Calculated properties

- gas-phase reaction Si(CH3)2(N(CH3)2)2 + HOSiH2OSiH2OH → Si(CH3)2(N(CH3)2)(OSiH2OSiH2OH) + HN(CH3)2, second reactant: a molecular model of a pair of neighbouring silanols; surface modeled: silica: ωB97X-D3(BJ) Mayer bond order between the newly bonded H and N atoms in the second product 0.98
- (100) silicon with a 2×1 dimer reconstruction and every dimer atom singly F-terminated, etch step (*Si)2SiF2 + H2O(g) → (*Si)SiF2(OH) + *SiH (H2O breaking the Si-Si back bond; once the site has reacted with 1 F2), 1.18 nm² cell: transition-state theory on r2SCAN+rVV10 (remark: this method missed its lab check on barriers) decadic logarithm of the barrier-crossing frequency per vacant site in s⁻¹ from the gas at 1 Torr and 25 °C -7.7, decadic logarithm of the barrier-crossing frequency per vacant site in s⁻¹ from the gas at 1 Torr and 250 °C -3.7, decadic logarithm of the barrier-crossing frequency per vacant site in s⁻¹ from the gas at 1 Torr and 600 °C -1.4, common logarithm of the rate coefficient in s⁻¹ for crossing the barrier from the adsorbed state at 25 °C -6.0, common logarithm of the rate coefficient in s⁻¹ for crossing the barrier from the adsorbed state at 250 °C 1.5, common logarithm of the rate coefficient in s⁻¹ for crossing the barrier from the adsorbed state at 600 °C 5.5
- electron-induced heterolytic cleavage ZrHCl2 → ZrCl2⁺ + H⁻ in the gas phase: B2GP-PLYP-D3(BJ)//ωB97X-D3(BJ) (remark: not checked against measurements) 0 K thermochemical threshold energy 9.74 eV
- Si0.5Ge0.5(100)-(2×1):H with one H per dimer atom, surface Si atom (bonded to Si and 2 Ge, and to Ru of the adsorbate; 0.2 Å above the adsorbate-free surface's top heavy atom) beside reacted (benzene)(1,3-cyclohexadiene)ruthenium (turned into C12H15Ru (with H from the slab, on Si)), coverage 0.82 per nm²: r2SCAN on r2SCAN+rVV10 geometries (remark: one random arrangement of the alloy; other products may be lower) Bader atomic charge q(Si) in the electronic ground state 0.71 e, q_Bader(Si) with the core hole (hole charge included) -0.44 e
- bare W(110) vs. methylated amorphous SiO2 standing in for SiOCH, σ(Si-CH3) = 2.8 nm⁻², σ(OH) = 1.4 nm⁻², initial uptake of bis(ethylcyclopentadienyl)ruthenium after the inhibitor (dimethylamino)trimethylsilane (100 Pa; a full layer wherever it stays), precursor at 10 Pa: transition-state theory on rev-vdW-DF2//r2SCAN+rVV10 (no better than guessing on published processes) (remark: this method missed its lab check on sticking probabilities; first steps on ideal surfaces, not a film's selectivity; one patch of a glass that a learned potential made; the slab may have a lower form; this approach missed its lab check on selectivity; uptake on W(110) may be too high) base-10 logarithm of the uptake rate on W(110) relative to SiOCH at 150 °C 13.8, base-10 logarithm of the uptake rate on W(110) relative to SiOCH at 250 °C 10.0, base-10 logarithm of the uptake rate on W(110) relative to SiOCH at 350 °C 7.8
- amorphous indium gallium oxide with an atomic In:Ga ratio of 1:2, Ga atom (with a share of the trapped electrons; neighbours O at 1.88, 1.88 and 1.92 Å; nearest metal In at 2.68 Å; 1.49 Å from the defect) at an O vacancy (charge 0; the missing O was bonded to 2 In and 2 Ga; nearest metals Ga at 1.5 Å, In at 1.9 Å, In at 2.3 Å, Ga at 2.5 Å and Ga at 3.4 Å): LAK on r2SCAN geometries (remark: such values missed their lab check; a learned potential made the glass; the sign means little, as η is near 1) NQCC C_Q for Ga-71 -17.1 MHz, asymmetry parameter of the nuclear quadrupole interaction 0.97
- gas-phase reaction YCl3(NCMe) → YCl3 + MeCN, NCMe: acetonitrile: CCSD(T)//PBE0-D3(BJ) (remark: not checked against measurements) DH_298 (bond dissociation enthalpy) 129.5 kJ mol⁻¹
- bare W(110) surface, reaction SiH3(NiPr2) → SiH3* + NiPr2* (SiH3(NiPr2) = (diisopropylamino)silane), 1.13 nm² cell, gas at 10 Pa: transition-state theory on rev-vdW-DF2//r2SCAN+rVV10 (remark: this method missed its lab check on sticking probabilities; the product can fall back, so it assumes a further step that takes 1 s; with estimated vibrations) log10 of net reaction events per site per second at 150 °C, disregarding competing reactions -1.8, log10 of net reaction events per site per second at 250 °C, disregarding competing reactions -1.4, log10 of net reaction events per site per second at 350 °C, disregarding competing reactions -1.1, log10 of net reaction events per site per second at 450 °C, disregarding competing reactions -0.9
- clean (110) surface of AlAs, reaction Zn (adatom) + Al (top layer) → Zn (top layer) + Al (adatom) (an adatom's exchange into the top layer), 1.36 nm² cell: rev-vdW-DF2//r2SCAN+rVV10 (remark: not checked against measurements) ΔE_rxn 0.79 eV, E_rxn to the product, at the best site located 0.22 eV
- hexagonal Li-Ir compound LiIr [P-6m2], r2SCAN structure: HSE06 + Boltzmann transport with a constant mean free path (remark: not checked against measurements) three-axis average of the transverse orbital MR at a field-mean free path product of 100 T nm 0.37 %, three-axis average of the transverse orbital MR at a field-mean free path product of 1000 T nm 16 %, ordinary (orbital) longitudinal magnetoresistance averaged over three axes at a field–mean-free-path product of 100 T nm 0.011 %, ordinary (orbital) longitudinal magnetoresistance averaged over three axes at a field–mean-free-path product of 1000 T nm 0.23 %
- cubic Mo-Al compound Mo3Al [Pm-3n], O at an interstitial site, most stable site, O next to 1 Al and 3 Mo, O taken from O2 gas: r²SCAN (remark: not checked against measurements) dissolution energy neglecting zero-point vibrations -0.06 eV, solution energy E_sol including zero-point energy 0.00 eV
- amorphous indium gallium zinc oxide (In:Ga:Zn = 5:1:6 in atomic ratio) with interstitial oxygen, at a site where it rests at charge 0 as a peroxide ion, with O bonded to Zn at 2.15 Å, In at 2.26 Å, Zn at 2.45 Å, and O bonded to Zn at 2.01 Å, In at 2.23 Å, Ga at 2.32 Å: HISS (remark: a learned potential made the glass; not checked against measurements, and a related check on crystals missed; a single hole may be bound too weakly; one site in one model; includes a lasting rearrangement of the glass) acceptor level (0/-) below Ec -0.16 eV, double acceptor level (-/2-) below Ec 1.68 eV, acceptor level (0/-) above Ev 3.18 eV, double acceptor level (-/2-) above Ev 1.34 eV